3C-CSi, gold replacing silicon, total spin moment of 2 μB in the +1 charge state and 3 μB in the 0 charge state; r2SCAN (remark: from an extrapolated curve; such barriers missed their lab check, and real ones can be far lower); classical activation energy for hole capture at charge 0, from the CC diagram: 0.04 eV
the second transition state in the aqueous oxidation of the Si-Ge bond of Si(OH)3-GeH3 (a cluster model of SiGe) by H2O2 with F⁻, 3 further explicit waters, etchant at 1 mol/L, its parts already together, multistep oxidation; at this point: Si-Ge breaks; B3LYP-D4/C-PCM; r(Si–Ge_leaving): 2.977 Å; magnitude of the imaginary vibrational frequency: 109 1/cm
hydroxylated anatase TiO2(001), with 4.7 terminal OH per nm², Ti atom (in C8H25N4Ti; bonded to 4 N, and to O of the surface) of reacted Ti(NMe2)4 (turned into C8H25N4Ti (with H from the slab, on O)), coverage 0.78 per nm²; PBEsol ΔSCF on r²SCAN+rVV10 geometries (remark: its lab check passed, but had no case like this; the real surface's full reconstruction is left out; its calibration, in a metal, may not carry over; other products may be lower; less sure for a transition metal in a compound); E_B(Ti 2p3/2) (adsorbate-free surface E_vac = 0, calibrated to one experimental line): 461.46 eV
bare, unpassivated amorphous HfO₂, O atom (in OH; bonded to H, and to Hf of the surface; accepting an H bond from O) of reacted H2O (split into OH (on Hf) and H (on O)), adsorbate coverage of 0.84 per nm²; HSE06 ΔSCF on r²SCAN+rVV10 geometries (remark: not checked against measurements; one small patch, and a learned potential made the glass; other products may be lower); XPS chemical shift of O 1s vs. O bonded to 2 H in H₂O(g): -3.17 eV